Calculated properties

LiAlTiO4 in P4122 by an independent-particle absorption spectrum (r²SCAN, shifted to G0W0's gap) → birefringence (λ = 230 nm) 0.028, refractive index at 230 nm 2.32, calculated optical absorption edge minus bandgap 0.18 eV
Ba₂TiSnO₆ in P4mm, tetragonal by an independent-particle absorption spectrum (r²SCAN, shifted to G0W0's gap) → birefringence (λ = 230 nm) 0.205, refractive index at 230 nm 2.68, calculated optical absorption edge minus bandgap 0.80 eV